We ran rev-vdW-DF2 on an ordered monolayer of the thiol C18H38S (R-SH → RS* + H*, R = octadecyl, H* on a surface anion) on bare rutile TiO2(110) (remark: not checked against measurements; sensitive to the slab's thickness; a small difference, which magnifies errors; at one density or more, not every molecule is bonded to the surface; at one density or more, protons moved, so the layer isn't quite the equation's product) and found that its reaction energy per added molecule (on going from 3.49 to 5.23 per nm², negative if favourable) is -1.6 eV. We ran r2SCAN meta-GGA on InAs (F-43m) with Se on 3.12% of the As sites (5.6×10²⁰ cm⁻³) (periodic array of neutral dopants, at the undoped r2SCAN+rVV10 lattice, no spin-orbit coupling) (remark: not checked against measurements) and found that its Fermi level above the conduction band edge (undoped host with as many electrons in rigid bands) is 1.313 eV and its density of states at the Fermi level (undoped host with as many electrons in rigid bands) is 3.1e+21 per eV per cm³. We ran ωB97M-V/SMD//B3LYP-D4 on the first intermediate in the aqueous cleavage of the Si-O bond of Si(C3H7)(OH)2-OSiH3 (a cluster model of a low-k film or a silane's monolayer) by HF (3 further explicit waters, etchant at 1 mol/L, associative path; at this point: adduct) and found that its Si-O Wiberg bond order (bond to the leaving group) is 0.46, its intrinsic atomic orbital charge on the central Si is 1.80 e, its intrinsic atomic orbital charge on the leaving O is -0.98 e and its Si-F Wiberg bond order (new bond) is 0.46. When SiH4 on the bare, symmetric-dimer (2×1)-reconstructed diamond(100) surface (0.99 intact molecules per nm²) is calculated with r2SCAN+rVV10 (remark: this method missed its lab check; a lower magnetic state wasn't used; at best metastable, as a reacted form is lower in r2SCAN+rVV10), the adsorption energy (negative if bound) is -0.26 eV. We ran HSE06 hybrid DFT on interstitial Ta in 4H-SiC (total spin moment of 1 μB in the +4 charge state and 0 μB in the +3 charge state) (remark: the same atoms are lower as another defect; an unsure charge correction; such energies were too low in their lab check) and found that its vertical emission energy if radiative (electron capture at charge +4) is 2.39 eV and its vertical photoionization energy (hole release from charge +4) is 0.75 eV. We ran RPBE//r2SCAN+rVV10 on the etch step CH3F(g) → CH3 (on 1 N) + F (on 1 Ga) (CH3F breaking its C-F bond) on clean GaN(10-10) surface (computational cell spanning 0.99 nm² in the surface plane) (remark: not checked against measurements) and found that its adsorption energy before reaction (negative if bound) is -0.07 eV and its reaction energy (from the separated reactants to the product) is -2.08 eV. We ran vdW-DF2 on CF3COOH on clean TiN(100) (coverage 0.86 per nm², reacted: split into C2O2F3 (on Ti) and H (on N), 1 O-H bond opened) (remark: the same calculation in r2SCAN+rVV10 missed its lab check; other products may be lower) and found that its reactive adsorption energy from the gas (negative if exothermic) is -1.93 eV. When the surface reaction Al(CH3CH(CH2)CH3)(ads) + H(ads) → Al(ads) + CH3CH(CH3)CH3(ads) on IrAl(110) with Al/Ir termination is calculated with harmonic transition-state theory on rev-vdW-DF2 (remark: this method missed its lab check on barriers), the log10 of the forward rate constant in s⁻¹ (200 °C, per site at unit coverages) is -6.7, the log10 of the forward rate constant in s⁻¹ (300 °C, per site at unit coverages) is -3.4, the log10 of the forward rate constant in s⁻¹ (400 °C, per site at unit coverages) is -1.0 and the log10 of the backward rate constant in s⁻¹ (300 °C, per site at unit coverages) is 3.0. We ran r2SCAN+rVV10 on the reaction Ge-H* + PH3 → Ge-PH2* + H2 on 2×1-reconstructed Ge(100) with both atoms of each dimer terminated by one H apiece (cell footprint 1.28 nm²) (remark: not checked against measurements) and found that its reaction energy (from the separated reactants to the adsorbed products) is -0.34 eV, its reaction energy (from the separated reactants to the separated products) is -0.32 eV and its desorption energy of the gaseous product is 0.02 eV. We ran HSE06 on r2SCAN geometries on an O atom (bonded to 2 In and 1 Zn at 1.92 to 2.11 Å) in amorphous indium gallium zinc oxide with an atomic ratio of In:Ga:Zn = 10:1:1 (no defects, quench #3) (remark: such values missed their lab check; a learned potential made the glass) and found that its quadrupole coupling C_Q of ¹⁷O is 5.87 MHz. We ran PBEsol at r2SCAN's lattice on interstitial H next to a S-on-O substitution in monoclinic HfO2 (P21/c, monoclinic) (charge +3, at a 3-fold site of O, C1 symmetry, local vibrational mode: the highest of 2, mainly a stretch of O-H) and found that its harmonic wavenumber is 3260 cm-1. We ran DFT-LDA on tetragonal (P42/nmc) ZrO2 with Ca on 3.12% of the cation sites and compensating vacancies on 1.56% of the O sites (clamped to the polar phase's (111) plane at -3% biaxial strain, in its own lowest orientation, one quasi-random Zr31CaO63 cell) (remark: not checked against measurements) and found that its mean optical permittivity is 5.48. We ran HSE06 (partly with r2SCAN force constants) + T-matrix and Boltzmann transport on a Ti-on-In substitution in bixbyite In2O3 (Ia-3, cubic) (In position of site symmetry C2, defect charge +1, defect density 1E20/cm³, electron-phonon scattering not included) (remark: the same calculation in r2SCAN missed its lab check on dopants that give free carriers; the defect's scattering is probably a little low) and found that its lattice thermal conductivity at 300 K (with only the defect's force-constant change) is 12.2 W/(m K). We ran PBE0-D3(BJ)//ωB97X-D3(BJ) on the gas-phase dissociative ionization e⁻ + SiFCl3 → SiFCl2⁺ + Cl + 2 e⁻ (remark: not checked against measurements) and found that its thermochemical threshold energy at 0 K is 12.94 eV. When the bimolecular gas-phase O-transfer step from MoO2Br2 + CO to MoOBr2 + CO2 is calculated with ωB97X-D3(BJ), the activation entropy at 298 K and 1 bar (from separated reactants, singlet path) is -149.8 J/(mol K) and the zero-point contribution to the activation enthalpy (from separated reactants, singlet path) is 5.5 kJ/mol. We ran ωB97M-V//ωB97X-D3(BJ) on the gas-phase dissociation Si(CH2Ph)F3⁺ → Si(CH2Ph)F2 + F⁺ (remark: not checked against measurements) and found that its dissociation energy at 0 K is 15.70 eV. When the gas-phase reaction MoH2Cp2 → MoHCp2 + H is calculated with RPBE//PBE0-D3(BJ) (remark: not checked against measurements), the reaction enthalpy at 298 K is 259.6 kJ/mol. We ran transition-state theory on r2SCAN+rVV10 on methanesulfonic acid adsorbed on a-SiO2 with an OH site density of 4.1 sites/nm² (cell footprint 1.45 nm²) (remark: not checked against measurements; one patch of a glass that a learned potential made; the slab has a lower form) and found that its Arrhenius activation energy of molecular desorption (250 °C) is 1.16 eV, its log10 of the prefactor of molecular desorption in s⁻¹ (250 °C) is 18.2, its log10 of the rate constant of molecular desorption in s⁻¹ (150 °C) is 4.4, its log10 of the rate constant of molecular desorption in s⁻¹ (250 °C) is 7.1, its log10 of the rate constant of molecular desorption in s⁻¹ (350 °C) is 8.9 and its log10 of the rate constant of molecular desorption in s⁻¹ (450 °C) is 10.1. When N on O's site in amorphous In-Ga-Zn oxide (In:Ga:Zn = 3:2:1) is calculated with HSE06 hybrid DFT (remark: a learned potential made the glass; not checked against measurements, and a related check on crystals missed), the standard deviation over sites of the reaction energy of filling the O vacancy (from ½N2, charge 0 when empty and -1 when filled, Fermi level at the conduction band minimum) is 0.49 eV and the standard deviation over sites of the reaction energy of filling the O vacancy (from ½N2, charge +2 when empty and -1 when filled, Fermi level at the conduction band minimum) is 0.65 eV. When the Hf vacancy on Hf/Si-terminated FeB-type HfSi(001) (ideal cut, lowest-energy termination) is calculated with r2SCAN meta-GGA (remark: not checked against measurements; uses lower magnetic states in which it wasn't relaxed; this ideal face wouldn't be stable in equilibrium), the effective formation energy (against the bulk, stoichiometric crystal at 300 °C) is 0.71 eV. When an In atom (bonded to 5 O at 2.11 to 2.25 Å) in low-density a-InGaZnO4 (ρ = 5.24 g/cm³) (no defects, quench #2) is calculated with LAK on r2SCAN geometries (remark: such values missed their lab check, which had only other elements; a learned potential made the glass; the sign means little, as η is near 1), the quadrupole coupling C_Q of ¹¹⁵In is 231 MHz. We ran B3LYP-D4/C-PCM on the second intermediate in the aqueous cleavage of the Si-O bond of Si(OH)2-O in the ring Si(OH)2O(SiH2O)3 (a cluster model of SiO2) by water (helped by H3PO4) (3 further explicit waters, etchant at 1 mol/L, associative path; at this point: adduct) and found that its Si-O distance (bond to the leaving group) is 2.008 Å. When the interstitial O2 molecule in Ga2O3 (amorphous) (site bordering a void, geometry at charge 0: spin-triplet O2, both O atoms without metal bonds) is calculated with HSE06 hybrid DFT (remark: a learned potential made the glass; not checked against measurements, and a related check on crystals missed; one site in one model), the transition level below conduction band (0/-2) is 0.93 eV, the transition level below conduction band (0/-1) is 0.87 eV and the transition level below conduction band (-1/-2) is 0.98 eV. We ran HISS on a •N=Si2 center near the interface of Si3N4 on Si(001) (within non-crystalline Si3N4, 0.1 Å from interface no. 2) (remark: one site in one model; shallow levels aren't counted) and found that its stable charge with the Fermi level at the VBM of Si is 0.00 e and its stable charge with the Fermi level at the CBM of Si is -1 e. When one Nb atom on free-standing graphene with a divacancy is calculated with rev-vdW-DF2 on r2SCAN+rVV10 geometries (remark: not checked against measurements; leaving the opening costs more), the barrier to pass through the sheet from where it lands is 2.30 eV. When single Rh atom on free-standing graphene with a six-atom vacancy (one ring removed) whose 6 edge atoms are substituted by N is calculated with r2SCAN+rVV10 (remark: this method missed its lab check), the binding energy (at its deepest site, against the free atom, positive if bound) is 4.53 eV, the energy relative to bulk Rh (at its deepest site) is 1.26 eV and the energy relative to an adatom on the pristine sheet (at its deepest site) is -3.13 eV. We ran HSE06 on r2SCAN geometries on InP (space group F-43m) doped with Cd to 1.2×10²¹ cm⁻³ (6.25% substitution of In) (neutral dopants in a periodic supercell, lattice constants fixed at the undoped r2SCAN+rVV10 values, without SOC) (remark: this method missed its lab check) and found that its calculated change in the band gap (undoped host with as many holes in jellium) is -0.009 eV, its rise of the absorption edge (undoped host with as many holes in jellium) is 0.531 eV, its optical effective mass (undoped host with as many holes in jellium) is 0.523 m_e and its unscreened plasma energy (undoped host with as many holes in jellium) is 1.80 eV. When interstitial C at the (211) twin boundary in θ-CuAl2 (one solute atom per 0.74 nm²) is calculated with RPBE (remark: not checked against measurements), the Rice-Wang change in the work of separation per solute atom (negative if embrittling) (solute left where the cleavage finds it) is -0.05 eV. We ran GGA-PBEsol on a random distribution of O on the N sublattice of TaN (P-6m2, hexagonal) (6% of N sites, equivalent to 2.9 per 100 total lattice sites) and found that its typical distance from O to the nearest O is 4.67 Å, its typical distance from O to the nearest N is 2.87 Å, its typical distance from O to the nearest Ta is 2.23 Å, its typical distance from N to the nearest N is 2.88 Å, its typical distance from N to the nearest Ta is 2.20 Å and its typical distance from Ta to the nearest Ta is 2.86 Å. When a random distribution of tungsten vacancies in WC (P-6m2, hexagonal) (5.9 defects per 100 lattice sites, i.e. 12% of the W sublattice, static lattice, directionally averaged) is calculated with r2SCAN + Kubo-Greenwood on PBEsol geometries (remark: not checked against measurements; some light atoms bonded to each other), the residual resistivity is 280 μΩ cm and the residual resistivity per defect concentration is 48 μΩ cm per % of sites. We ran LAK on r2SCAN geometries on an O atom (bonded to 1 In and 3 Zn at 2.03 to 2.38 Å) in amorphous In-Zn oxide (In:Zn = 1:2) (defect-free, quenched sample 1) (remark: such values missed their lab check; a learned potential made the glass) and found that its quadrupole coupling C_Q of ¹⁷O is 4.45 MHz. When Pbcn-phase Hf0.5Zr0.5O2 with Sn substituting 37.5% of the cations (σ = 0, single SQS configuration, Sn12Hf10Zr10O64) is calculated with r2SCAN meta-GGA (remark: not checked against measurements), the shortest edge of the pseudocubic cell is 4.891 Å, the middle edge of the pseudocubic cell is 5.220 Å and the longest edge of the pseudocubic cell is 5.725 Å.